Fe5GaGe2 (I4/mmm); r2SCAN meta-GGA; net magnetization: 1.7 Bohr magnetons per atom
Zn3Se2S (Cmc2_1); HSE06+D3; net magnetization: 0.0 Bohr magnetons per atom
HoMn6Sn4Ge2 (P6/mmm); r2SCAN meta-GGA (remark: 4f moments left out); net magnetization: 0.0 Bohr magnetons per atom
double perovskite Ba2MgTeO6; r2SCAN meta-GGA; net magnetization: 0.0 Bohr magnetons per atom
Ta3MoS8 (P6_3/mmc); r2SCAN+rVV10 (remark: the magnetic order is undecided); net magnetization: 0.0 Bohr magnetons per atom
Zr4Co7Ge6 (Im-3m); r2SCAN meta-GGA; net magnetization: 0.1 Bohr magnetons per atom
ordered GaTe0.25Se0.75 (Cm); r2SCAN meta-GGA; net magnetization: 0.0 Bohr magnetons per atom
LaNb7O12 (P2_1/c); HSE06 hybrid DFT; net magnetization: 0.0 Bohr magnetons per atom
Be8Cd8Sn16SbP31 (P1); r2SCANh; net magnetization: 0.0 Bohr magnetons per atom
Sr2Zr7O16 (R-3); HSEsol; net magnetization: 0.0 Bohr magnetons per atom
Ag8OsV7F48 (R-3); r2SCAN meta-GGA (remark: the magnetic order is undecided); net magnetization: 0.0 Bohr magnetons per atom
LaRhIn (P-62m); r2SCANh; net magnetization: 0.0 Bohr magnetons per atom
Na2CeCu2Te4 (C2/m); r2SCAN+rVV10 (remark: the magnetic order is undecided); net magnetization: 0.0 Bohr magnetons per atom
HfTiO4 (P21212); r2SCAN meta-GGA; net magnetization: 0.0 Bohr magnetons per atom
L21 Cu2MnIn; r2SCAN meta-GGA; net magnetization: 1.0 Bohr magnetons per atom [experimental value: saturation moment per atom = 1 μB]
La24In7GaO48 (Cm); r2SCANh; net magnetization: 0.0 Bohr magnetons per atom
SrLaFeO4 (P4/nmm); r2SCAN+U; net magnetization: 0.0 Bohr magnetons per atom
La3NiPt (R3); r2SCAN meta-GGA; net magnetization: 0.0 Bohr magnetons per atom
Th2Co17 (R-3m); r2SCAN meta-GGA; net magnetization: 1.4 Bohr magnetons per atom [experimental value: saturation moment per atom = 1.27 μB (Th2Zn17 type, 0 K)]
Ba3ZnTiWO9 (P6_3mc); HSE06 hybrid DFT; net magnetization: 0.0 Bohr magnetons per atom
Sr4Au7Sn9 (P-4m2); r2SCAN meta-GGA; net magnetization: 0.0 Bohr magnetons per atom
HfNbSi (I4/mmm); r2SCAN meta-GGA; net magnetization: 0.0 Bohr magnetons per atom
Pr2Ni2Ag (Cmmm); r2SCAN meta-GGA (remark: 4f moments left out); net magnetization: 0.0 Bohr magnetons per atom
Zr5Sb3S (P6_3/mcm); r2SCAN meta-GGA; net magnetization: 0.0 Bohr magnetons per atom
BiGa3Te2 (I4/mmm); r2SCAN+rVV10; net magnetization: 0.0 Bohr magnetons per atom
Ho2AuZn16 (R3m); r2SCAN meta-GGA (remark: 4f moments left out); net magnetization: 0.0 Bohr magnetons per atom
SrCdSbH (P3m1); r2SCAN+rVV10; net magnetization: 0.0 Bohr magnetons per atom
Pm3Au5 (Cmcm); r2SCAN meta-GGA (remark: 4f moments left out); net magnetization: 0.0 Bohr magnetons per atom
CaIn2P2 (P6_3/mmc); r2SCAN+rVV10; net magnetization: 0.0 Bohr magnetons per atom
Ba2GdCu3O7 (Pmmm); r2SCAN meta-GGA; net magnetization: 0.0 Bohr magnetons per atom
Hf3Ni7 (P-1); r2SCAN meta-GGA; net magnetization: 0.0 Bohr magnetons per atom
TiTaSe4 (P2/m); optB86b-vdW; net magnetization: 0.0 Bohr magnetons per atom